{"formula": "KLa₂AlTa₂O₁₀", "sg": "C2/c", "xc": "r²SCAN", "magnetization M [μ_B/atom]": 0.00}
{"formula": "Ir₃S₈ (iridium sulfide)", "sg": "R3̄", "case": "(022̄1) surface plane", "xc": "r²SCAN", "r²SCAN adsorption energy E_ads of molecularly adsorbed CH₄ [eV]": -0.07}
{"formula": "Ta₂FeCoSiSb", "sg": "Pmn2₁", "xc": "r2SCAN+rVV10", "magnetization M [μ_B/atom]": 0.00}
{"formula": "Tl₂Ba₃Mo₃Re₂O₂₀", "sg": "I4₁/a", "xc": "r²SCAN", "mass density [g/cc]": 5.78, "E_hull (compound itself excluded from the hull) [meV/atom]": 7, "crystal binding energy relative to isolated atoms [eV/atom]": 5.62}
{"formula": "RbCa₂Mo₂O₈(OH)·H₂O", "sg": "P1", "xc": "HSE", "average volume per atom [A^3/atom]": 14.8}
{"formula": "WTeO6", "sg": "Imma", "xc": "r2SCAN+U", "average volume per atom [A^3/atom]": 16.3}
{"formula": "Al₂TeO₆(010) slab", "sg": "Pbcn", "xc": "r²SCAN", "ionisation energy [eV]": 7.56}
{"formula": "LiZn₂Ta₂F₁₅ (lithium zinc tantalum fluoride)", "sg": "P2/c", "xc": "r²SCAN", "formation enthalpy [eV/atom]": -3.19}
{"formula": "intermetallic ZrNbNi₆", "sg": "Pmm2", "xc": "GGA-PBEsol", "average volume per atom [A^3/atom]": 12.3}
{"formula": "ZrCuSiAs", "sg": "P4/nmm", "xc": "r²SCAN", "mass density [g/cc]": 6.63, "E_hull (compound itself excluded from the hull) [meV/atom]": 13, "crystal binding energy relative to isolated atoms [eV/atom]": 4.95, "Fermi-level density of states [per eV per atom]": 0.15}
{"formula": "NiPtSi3", "sg": "P-3m1", "case": "(0001) surface", "xc": "RPBE", "Ead of H using RPBE [eV]": -0.71}
{"formula": "Ca₂As₂O₇ (calcium pyroarsenate)", "sg": "P1̄", "xc": "HSE", "calculated Eg^dir [eV]": 5.66, "calculated E_gap with SO coupling [eV]": 5.54}
{"formula": "NaLaMgTeO₆", "sg": "P2₁", "xc": "GGA-PBEsol", "K0 [GPa]": 123}
{"formula": "ordered Mg₀.₅Zn₀.₅O", "sg": "I4₁/amd", "xc": "G₀W₀@r2SCAN", "calculated minimum direct gap minus fundamental gap from G0W0, excluding exciton binding [eV]": 1.17}
{"formula": "Ga₂AlN₃ (gallium aluminum nitride)", "sg": "Cmc2₁", "case": "carbon substitutional on nitrogen (C_N)", "xc": "the study of a defect (r2SCAN+rVV10, against HSE06's band edges)", "E_form (mid-gap Fermi level, growth conditions favoring the defect) [eV]": 2.16}
{"formula": "Nd₄Si₄O₅N₆", "sg": "P2₁3", "xc": "r²SCAN", "mass density [g/cc]": 5.38, "E_hull (compound itself excluded from the hull) [meV/atom]": 39}